First-principles data

0.5 ML O(3-fold hollow)/Mo(110)-(2×1), surface Mo atom (bonded to O and 10 Mo, and to O of the adsorbate; 1.1 Å below the adsorbate-free surface's top heavy atom; one of 4 alike) beside reacted H2O2 (split into 2 × OH (on Mo)), coverage 0.89 per nm² by r²SCAN+rVV10 (remark: other products may be lower) => Mo-O bond distance 2.06 Å, shortest Mo-Mo bond distance 2.56 Å, upper end of the Mo–Mo bond-length range 3.25 Å, Mo–O(ads) bond length 2.25 Å